First-principles data

Q: What does r2SCAN give for tetragonal Sc$_{4}$CON$_{2}$ (space group I4/mmm, #139)?
A: The permittivity at 633 nm (ε1) is 8.4 and the permittivity at 633 nm (ε2) is 6.2.

Q: What does r2SCAN give for Li7N2Br (space group Cmmm)?
A: The mean electron mass is 0.38 electron masses.

Q: What does r2SCAN+rVV10 give for K2USnSe4 (space group P2/m)?
A: The largest spin moment within a sphere is 2.02 μB.

Q: What does HSE06 give for orthorhombic RuSeS (space group Fdd2, #43)?
A: The calculated least direct gap is 1.93 eV and the calculated band gap with spin-orbit coupling is 1.42 eV.